DFT results

isolated TiO2(100) slab of 6 cation planes built from the α-PbO2-like Pbcn phase, indexed in a 4.5 × 5.5 × 4.9 Å basis, double-sided HF adsorption, 1 per side per 27 Å² cell; r2SCAN+rVV10 (remark: not checked against measurements; these methods wrongly put other TiO2 phases below rutile); energy relative to the bulk rutile (P42/mnm) phase and free HF at 0 K 105.1 meV per cation; energy of the crystal that it was cut from relative to the bulk rutile (P42/mnm) phase -26.6 meV per cation